First-principles data

With SevenNet-0 (machine-learned potential), we obtain for Ta₄C₃O [Pm-3m] a formation energy of -0.77 eV/atom.
Calculations on In₂ZnTi [P4/mmm] with r²SCAN+rVV10 (remark: doubtful: it includes the strain energy of another functional's geometry) yield a formation energy of -0.19 eV/atom.
Calculations on TaNbC2 [P-6] with WC yield a formation energy of -0.12 eV/atom.
Calculations on InPdAgSc [F-43m] with optB88-vdW yield a formation energy of -0.56 eV/atom.
Calculations on Ca4SSe3 [Pmmm] with PBEsol yield a formation energy of -2.09 eV/atom.
Calculations on Nb₂Ge₃ [I4/mmm] with PBEsol yield a formation energy of -0.28 eV/atom.
Calculations on NaPS₂ [C2/c] with PET-OMat-S (machine-learned potential) yield a formation energy of -0.58 eV/atom.
Calculations on NaScS2 [R3m] with r²SCAN yield a formation energy of -2.00 eV/atom.
Calculations on WLiCsO₄ [I-4] with LDA (remark: doubtful: it includes the strain energy of another functional's geometry) yield a formation energy of -2.50 eV/atom.
Calculations on Y2AlGaO4S2 [I4mm] with HSE06 yield a formation energy of -2.71 eV/atom.
Calculations on VMoS₂Se₂ [P3m1] with LDA yield a formation energy of -0.92 eV/atom.
Calculations on Rh₃YB₂ [P6/mmm] with PBEsol yield a formation energy of -0.75 eV/atom.
Calculations on NaK₃Cs₂H₄Cl₂ [C2] with PBEsol yield a formation energy of -0.77 eV/atom.
With PBEsol+SOC, we obtain for SnGe₃SeTe₃ [R3m] (remark: doubtful: it includes the strain energy of another functional's geometry) a formation energy of -0.17 eV/atom.
With r²SCAN, we obtain for Ge₂SnTe₂S₂ [Cm] a formation energy of -0.14 eV/atom.
With r²SCAN, we obtain for ZrTi₄HfN₆ [P4/mmm] a formation energy of -1.90 eV/atom.
With optB88-vdW, we obtain for Pb₂SnSSe₂ [P-3m1] a formation energy of -0.67 eV/atom.
With PBEsol, we obtain for Ga₃BAsBi₃ [Cm] a formation energy of 0.19 eV/atom.
With r²SCAN, we obtain for SnAl₂MgAs₄ [I-42m] a formation energy of -0.51 eV/atom.
Calculations on In₃BP₃As [Cm] with PBEsol yield a formation energy of -0.01 eV/atom.
With BLYP, we obtain for GaIn₅N₆ [P2/m] (remark: doubtful: it includes the strain energy of another functional's geometry) a formation energy of 0.51 eV/atom.
With PBEsol, we obtain for Al₆As₅Sb [P-4m2] a formation energy of -0.36 eV/atom.
Calculations on SnVHfS₆ [R3] with HSE06+D3(BJ) yield a formation energy of -1.04 eV/atom.
Calculations on InBiSb₂S₆ [Imm2] with PBEsol yield a formation energy of -0.10 eV/atom.
With MS2, we obtain for BeMgCsI₅ [P1] (remark: doubtful: it includes the strain energy of another functional's geometry) a formation energy of -1.17 eV/atom.
With PBEsol, we obtain for TaInO₄ [Cmmm] a formation energy of -2.37 eV/atom.
Calculations on BeRbK₃Sb₂ [R3m] with PBEsol yield a formation energy of -0.33 eV/atom.
With RPA@PBEsol, we obtain for V2Pd5Pt [I4/mmm] (remark: doubtful: it includes the strain energy of another functional's geometry) a formation energy of -0.36 eV/atom.
With rVV10, we obtain for CrW₂Se₄Te₂ [P3m1] (remark: not the ground state; doubtful) a formation energy of -0.28 eV/atom.
With RPA@r²SCAN, we obtain for Sn₃Ag₂Ba [P6/mmm] (remark: doubtful: it includes the strain energy of another functional's geometry) a formation energy of -0.29 eV/atom.
With HSE06+D3(BJ), we obtain for PtNa₂I₆ [R-3] a formation energy of -1.05 eV/atom.
With WC, we obtain for W₁₀ScY [C2/m] (remark: doubtful: it includes the strain energy of another functional's geometry) a formation energy of 0.19 eV/atom.